Computed values

HSE06 hybrid DFT run on hafnon (hafnium silicate), V_O, charge -1, spin 1/2, about Cs symmetry, nucleus: Hf with 7 O at 2.14 to 2.76 Å, with the most spin (remark: hardly checked against measurements for such a metal; this charge is never the stable one; the orbital term is left out, and may be large; the isotropic part lacks core polarization) finished: Hf-177 isotropic HFCC = -51.2 MHz, dipolar ¹⁷⁷Hf hyperfine coupling constant T (A∥ = a_iso + 2T) = -9.10 MHz